Computed values

Calculations on the initial uptake of (diisopropylamino)silane after the inhibitor (dimethylamino)trimethylsilane (100 Pa; a full layer wherever it stays) on bare W(110) surface versus an amorphous Si3N4 surface with 4.3 NH2 per nm² and 4.3 NH per nm² (precursor gas at 10 Pa) with transition-state theory on optB88-vdW//r2SCAN+rVV10 (no better than guessing on published processes) (remark: r2SCAN+rVV10 missed its lab check on sticking probabilities; first steps on ideal surfaces, not a film's selectivity; one patch of a glass that a learned potential made; the slab has a lower form; this approach missed its lab check on selectivity; uptake on Si3N4 may be too low; uptake on W(110) may be too high) yield a log10(R_W(110)/R_Si3N4) for uptake at 150 °C of 11.4, a log10(R_W(110)/R_Si3N4) for uptake at 250 °C of 10.4 and a log10(R_W(110)/R_Si3N4) for uptake at 350 °C of 9.8.